DFT results

According to HSE06 on r2SCAN geometries, an O atom (bonded to 2 Ga and 1 Zn at 1.83 to 2.03 Å) in In-Ga-Zn oxide (amorphous, 2:3:1 metal atomic ratio) (defect-free, quenched sample 3) (remark: such values missed their lab check; a learned potential made the glass) has a C_Q (e²qQ/h) of ¹⁷O of 6.01 MHz. At the r²SCAN level, an O atom (bonded to 3 In and 1 Zn; to 2 In, 1 Ga and 1 Zn without the defect; 3.72 Å from the defect) at interstitial H (charge +1; as a hydroxyl; nearest metals Zn at 2.4 Å, Zn at 2.5 Å, Zn at 2.7 Å, Zn at 2.8 Å and Ga at 3.1 Å) in In-Ga-Zn oxide (amorphous, 3:1:2 metal atomic ratio) (remark: such values missed their lab check; a learned potential made the glass) shows a C_Q (e²qQ/h) of ¹⁷O of 3.37 MHz and an electric-field-gradient (EFG) asymmetry η of 0.55. At the LAK on r2SCAN geometries level, an O atom (bonded to 1 Ga and 3 Zn; 3.30 Å from the defect) at an O vacancy holding one H (charge +1; as H on metal; the missing O was bonded to 2 Ga and 1 Zn; nearest metals Zn at 1.9 Å, Ga at 2.0 Å, Ga at 2.4 Å, Zn at 3.2 Å and Ga at 3.3 Å) in amorphous Ga-Zn mixed oxide with a molar Ga-to-Zn ratio of 1:2 (remark: such values missed their lab check; a learned potential made the glass) shows a C_Q (e²qQ/h) of ¹⁷O of 1.86 MHz. According to r²SCAN, an O atom (bonded to 3 In and 1 Zn; 3.15 Å from the defect) at an O vacancy (charge +2; the missing O was bonded to 1 In and 2 Zn; nearest metals In at 2.2 Å, Zn at 2.3 Å, Zn at 2.5 Å, In at 3.2 Å and In at 3.7 Å) in amorphous In-Zn mixed oxide with a molar In-to-Zn ratio of 5:1 (remark: such values missed their lab check; a learned potential made the glass) has a C_Q (e²qQ/h) of ¹⁷O of 1.68 MHz and an electric-field-gradient (EFG) asymmetry η of 0.74. According to HSE06 on r2SCAN geometries, an O atom (bonded to 2 In and 2 Zn; 3.92 Å from the defect) at interstitial H (charge -1; as a hydroxyl; nearest metals Zn at 2.4 Å, Zn at 2.6 Å, In at 2.7 Å, In at 2.8 Å and In at 2.8 Å) in amorphous In-Zn mixed oxide with a molar In-to-Zn ratio of 2:1 (remark: such values missed their lab check; a learned potential made the glass; it may ionize in a larger cell; metals trap two of the electrons, and in HSE06 such forms are almost never as stable as charge +1) has a C_Q (e²qQ/h) of ¹⁷O of 4.81 MHz. At the r²SCAN level, an O atom (bonded to 2 In, 1 Ga and 1 Zn at 1.97 to 2.21 Å) in In-Ga-Zn oxide (amorphous, 3:1:1 metal atomic ratio) (defect-free, quenched sample 8) (remark: such values missed their lab check; a learned potential made the glass) shows a C_Q (e²qQ/h) of ¹⁷O of -2.35 MHz and an electric-field-gradient (EFG) asymmetry η of 0.72. According to r²SCAN, an O atom (bonded to 1 Ga and 3 Zn; 3.28 Å from the defect) at an O vacancy holding one H (charge +1; as H on metal; the missing O was bonded to 1 Ga and 2 Zn; nearest metals Zn at 1.7 Å, Zn at 2.0 Å, Ga at 2.9 Å, Ga at 3.0 Å and Ga at 3.4 Å) in amorphous Ga-Zn oxide (Ga:Zn = 1:1) (remark: such values missed their lab check; a learned potential made the glass) has a C_Q (e²qQ/h) of ¹⁷O of -3.26 MHz and an electric-field-gradient (EFG) asymmetry η of 0.42. According to r²SCAN, an O atom (bonded to 1 In and 2 Ga; 2.59 Å from the defect) at an O vacancy holding one H (charge +1; as H on metal; the missing O was bonded to 4 Ga; nearest metals Ga at 1.9 Å, Ga at 2.2 Å, Ga at 2.3 Å, Ga at 2.5 Å and Ga at 3.3 Å) in amorphous In-Ga mixed oxide with a molar In-to-Ga ratio of 1:5 (remark: such values missed their lab check; a learned potential made the glass) has a C_Q (e²qQ/h) of ¹⁷O of 6.10 MHz and an electric-field-gradient (EFG) asymmetry η of 0.10. At the r²SCAN level, an O atom (bonded to 1 In and 2 Ga; 3.09 Å from the defect) at an O vacancy holding two H (charge +2; as one H on metal and a hydroxyl; the missing O was bonded to 2 In and 1 Ga; nearest metals Ga at 1.9 Å, In at 2.7 Å, Ga at 3.0 Å, Ga at 3.2 Å and In at 3.4 Å) in amorphous In-Ga mixed oxide with a molar In-to-Ga ratio of 1:2 (remark: such values missed their lab check; a learned potential made the glass) shows a C_Q (e²qQ/h) of ¹⁷O of -3.53 MHz and an electric-field-gradient (EFG) asymmetry η of 0.84. At the r²SCAN level, an O atom (bonded to 2 Ga and 1 Zn; 3.32 Å from the defect) at interstitial H (charge +1; as a hydroxyl; nearest metals Ga at 2.5 Å, Zn at 2.6 Å, Ga at 3.2 Å, Zn at 3.3 Å and Ga at 3.3 Å) in amorphous Ga-Zn mixed oxide with a molar Ga-to-Zn ratio of 2:1 (remark: such values missed their lab check; a learned potential made the glass; includes a lasting rearrangement of the glass) shows a C_Q (e²qQ/h) of ¹⁷O of 4.11 MHz and an electric-field-gradient (EFG) asymmetry η of 0.45. According to r²SCAN, an O atom (bonded to 2 In and 1 Ga; 3.89 Å from the defect) at an O vacancy holding one H (charge -1; as H on metal; the missing O was bonded to 2 In and 2 Ga; nearest metals In at 1.9 Å, Ga at 2.1 Å, In at 2.2 Å, Ga at 2.3 Å and Ga at 3.4 Å) in amorphous In-Ga mixed oxide with a molar In-to-Ga ratio of 2:1 (remark: such values missed their lab check; a learned potential made the glass; it may ionize in a larger cell; metals trap two of the electrons, and in HSE06 such forms are almost never as stable as charge +1; includes a lasting rearrangement of the glass) has a C_Q (e²qQ/h) of ¹⁷O of -3.57 MHz and an electric-field-gradient (EFG) asymmetry η of 0.89. At the r²SCAN level, an O atom (bonded to 2 In and 2 Ga; 3.52 Å from the defect) at an O vacancy holding one H (charge -1; as H on metal; the missing O was bonded to 2 In, 1 Ga and 1 Zn; nearest metals Zn at 1.9 Å, In at 2.3 Å, In at 2.3 Å, Ga at 2.5 Å and In at 3.4 Å) in In-Ga-Zn oxide (amorphous, 1:2:1 metal atomic ratio) (remark: such values missed their lab check; a learned potential made the glass; it may ionize in a larger cell; metals trap two of the electrons, and in HSE06 such forms are almost never as stable as charge +1) shows a C_Q (e²qQ/h) of ¹⁷O of 2.20 MHz and an electric-field-gradient (EFG) asymmetry η of 0.55. At the LAK on r2SCAN geometries level, an O atom (bonded to 3 Ga; 2.91 Å from the defect) at an O vacancy (charge +2; the missing O was bonded to 3 Ga; nearest metals Ga at 2.2 Å, Ga at 2.3 Å, Ga at 2.4 Å, Ga at 2.9 Å and Ga at 3.3 Å) in amorphous Ga-Zn oxide (Ga:Zn = 5:1) (remark: such values missed their lab check; a learned potential made the glass) shows a C_Q (e²qQ/h) of ¹⁷O of 5.91 MHz. According to r²SCAN, an O atom (bonded to 2 In and 2 Zn; 2.46 Å from the defect) at an O vacancy (charge +2; the missing O was bonded to 2 In and 2 Zn; nearest metals Zn at 1.7 Å, In at 2.2 Å, In at 2.3 Å, Zn at 2.9 Å and Zn at 3.2 Å) in amorphous In-Zn mixed oxide with a molar In-to-Zn ratio of 1:2 (remark: such values missed their lab check; a learned potential made the glass) has a C_Q (e²qQ/h) of ¹⁷O of 2.85 MHz and an electric-field-gradient (EFG) asymmetry η of 0.58. At the HSE06 on r2SCAN geometries level, an O atom (bonded to 4 In; 3.06 Å from the defect) at an O vacancy (charge 0; the missing O was bonded to 2 In, 1 Ga and 1 Zn; nearest metals In at 1.7 Å, In at 1.9 Å, Zn at 2.6 Å, Ga at 3.2 Å and Ga at 3.3 Å) in In-Ga-Zn oxide (amorphous, 5:1:3 metal atomic ratio) (remark: such values missed their lab check; a learned potential made the glass; the sign means little, as η is near 1) shows a C_Q (e²qQ/h) of ¹⁷O of 1.75 MHz. According to LAK on r2SCAN geometries, an O atom (bonded to 4 In; 3.60 Å from the defect) at an O vacancy holding one H (charge -1; as H on metal; the missing O was bonded to 3 In and 1 Ga; nearest metals Ga at 1.7 Å, In at 1.9 Å, In at 2.4 Å, In at 2.5 Å and In at 3.6 Å) in amorphous In-Ga mixed oxide with a molar In-to-Ga ratio of 3:1 (remark: such values missed their lab check; a learned potential made the glass; it may ionize in a larger cell; metals trap two of the electrons, and in HSE06 such forms are almost never as stable as charge +1) has a C_Q (e²qQ/h) of ¹⁷O of 1.48 MHz.